Calculations on Au5 Ca3 Zn6 [Pmmn] with r²SCAN yield a formation energy of -0.55 eV/atom. With r²SCAN, we obtain for Cr1 Cu1 S4 Sn1 [Imma] a formation energy of -0.72 eV/atom. With r²SCAN, we obtain for Ga1 Ni2 [P-3m1] a formation energy of -0.31 eV/atom. With r²SCAN+rVV10, we obtain for C3H10Cl2N2 [P21/c] a formation energy of -0.24 eV/atom. With r²SCAN+U, we obtain for Cr3 F12 Fr2 Li1 [R-3m] a formation energy of -3.11 eV/atom. Calculations on In1 Te3 [Cmcm] with r²SCAN+rVV10 yield a formation energy of -0.19 eV/atom. Calculations on Ag1 Cl6 Cu2 [P-1] with r²SCAN+rVV10 yield a formation energy of -0.71 eV/atom. With r²SCAN, we obtain for Cr2 Ge1 Ni9 [P4/mmm] a formation energy of -0.06 eV/atom. Calculations on Zn2 Zr1 [P63/mmc] with r²SCAN yield a formation energy of -0.36 eV/atom. Experimentally, Zn2 Zr1 (Fd-3m) has a formation enthalpy of -148 kJ/mol, or -0.512 eV/atom (298 K). With r²SCAN, we obtain for Ag1 Al1 Ca1 Zn1 [F-43m] a formation energy of -0.20 eV/atom. Calculations on Pr2NF3 [C2/m] with r²SCAN yield a formation energy of -3.49 eV/atom. Calculations on Na2Ba4W2O11 [Amm2] with r²SCAN yield a formation energy of -2.77 eV/atom. Calculations on Bi1 Cr1 I6 [C2] with r²SCAN+U+rVV10 yield a formation energy of -0.52 eV/atom. Calculations on Ti2Ta2Ir [I4/mmm] with r²SCAN yield a formation energy of -0.42 eV/atom. With r²SCAN, we obtain for Fr6PbF8 [R-3] a formation energy of -2.69 eV/atom. Calculations on Ca2 Co1 Fe7 O24 Sr6 [Cmm2] with r²SCAN+U yield a formation energy of -2.18 eV/atom.